DFT results

1. Nb5MoSn2 (P-4m2): r2SCAN+SOC density of states within about 0.2 eV of the Fermi energy 1.077 states/eV per atom